Calculated properties

When Li3Mg2PdO6 in C2/m, No. 12 is calculated with HSE06, the highest Pd on-site moment magnitude within atom-centered spheres is 0.30 μ_B and the highest O on-site moment magnitude within atom-centered spheres is 0.11 μ_B.